Calculated properties

When PdAg₃ in P6₃/mmc is calculated with r²SCAN, the calculated VBM–CBM gap is 0.00 eV.
When BaCu₂Si(112̄0) in P6₃/mmc (t_film = 10.3 Å) is calculated with HSE12s, the calculated VBM–CBM gap is 0.00 eV.
We ran r²SCAN on a Cd dopant on an Al site in A15 Nb₃Al (with 25% cadmium) and found that its cell length a is 5.212 Å, its average distance from the dopant site to its 12 nearest neighbors is 2.988 Å and its volume change per atom is 1.598 %.
When TaMo3S6Se2 in P-6m2 is calculated with HSE06+D3(BJ), the electronic DOS in a window of about ±0.4 eV centered on the Fermi energy is 0.147 states/eV per atom.
We ran r2SCAN+D3(BJ) on an As dopant on a Se site in a sheet of BeSe (with 12.5% arsenic) (remark: doubtful) and found that its E_vac − EF is 5.69 eV.
When a Hg dopant on a Zn site (site 2 of 3) in Mg₃Cd₂Zn₃Se₈ in Pm (1 in every 6 substituted) is calculated with HSE (remark: doubtful: it includes the strain energy of another functional's geometry), the substitutional energy is 1.03 eV.
When Y₂PTe in P6₃/mmc is calculated with GGA-PBEsol (remark: without LO-TO splitting), the highest Γ-point phonon frequency is 306 cm⁻¹.
We ran r²SCAN on AuAg₄Al in Cmmm and found that its average volume per atom is 16.9 Å³/atom.
When ZnBi₂O₄(010) in C2/m (t_film = 3.4 Å) is calculated with r2SCAN+rVV10, the CBM depth below vacuum is 3.51 eV.
When a neutral As interstitial in InAl3As3Sb in R3m (32-atom cell, from the pure elements) is calculated with r²SCAN, the E_form is 3.18 eV.
When Ba₂MgBi₂(110) in Cmc2₁ (t_film = 14.4 Å) is calculated with HSEsol, the calculated direct band gap is 0.952 eV.
We ran r²SCAN on the (10-11) surface of Sc3Zr2N4 in R-3m (5.5 Å film) and found that its electronic DOS in a window of about ±0.2 eV centered on the Fermi energy is 0.599 states/eV per atom.
We ran r²SCAN on the (010) surface of NbCrTe5 in P21/m (7.6 Å film) and found that its surface formation energy is 0.59 J m-2.
We ran HLE17 on an O dopant on a N site (site 2 of 4) in HfZr₆N₇ in I4/mmm (with 14.3% oxygen) and found that its electronic DOS in a window of about ±0.4 eV centered on the Fermi energy is 0.380 states/eV per atom.
We ran GGA-PBEsol on an As dopant on a Si site (5-fold site) in SrCuSi₃ in I4mm (1 in every 27 substituted) and found that its electronic DOS in a window of about ±0.4 eV centered on the Fermi energy is 0.237 states/eV per atom.
When neutral antisite Se on the Hf sublattice (next to 2 S and 4 Se) in a sheet of HfSSe (36 atoms/cell) is calculated with EV93, the E_vac − E_VBM is 5.77 eV.
When a slab cut parallel to the (001) plane of Ce₂S₃ (~8 Å thick, outermost S replaced by Te) is calculated with GGA-PBEsol, the E_vac − EF is 4.02 eV.
In experiments on undoped PbS (NaCl type, Fm-3m), the band gap is 0.42 eV (300 K, direct). When a Bi dopant on a Pb site in galena (PbS) (1 in every 16 substituted) is calculated with MS1, the calculated max. energy gap near EF is 0.485 eV and the calculated E_LUMO − E_HOMO is 0.000 eV.
When a slab cut parallel to the (110) plane of Sr₂AuBi (slab thickness of about 8 Å) is calculated with GGA-PBEsol, the calculated VBM–CBM gap is 0.00 eV.
We ran N12 on Cd₆Se₅Te(101̄0) in P31m (t_film = 6.5 Å) (remark: doubtful: it includes the strain energy of another functional's geometry) and found that its surface formation energy is 0.22 J m-2.
We ran GGA-PBEsol on WTaMoRu5 in Cm and found that its bulk modulus B is 304 GPa.
We ran PBEsol+D3(BJ) on a Te dopant on a Se site (site 1 of 3) in a sheet of GaSe (1 in every 18 substituted) and found that its E_vac − E_VBM is 5.50 eV.
We ran r2SCAN+D3(BJ)-ATM on a neutral vacancy on the Ba sublattice (6-fold site) in Ba₄N₂HBr in R3̄m (32-atom cell, chemical potentials of the pure elements) and found that its E_form is 4.00 eV.
We ran BEEF-vdW on the (010) surface of YRuSi in Pnma (6.4 Å film) (remark: doubtful: it includes the strain energy of another functional's geometry) and found that its surface formation energy is 1.69 J m-2.